HfY2CaTe6 (#12)
functional: r2SCAN
cell volume per atom: 34 Å3/atom